Calculated properties

Compound; Space group; measured; Method; Computed direct gap E_g,dir [eV]
PbSnBr2I2; R3m; -; HSEsol; 2.732
zinc-blende ZnS; F-43m; band gap 3.68 eV (zinc blende, direct, bulk); PBE0@PBE; 4.160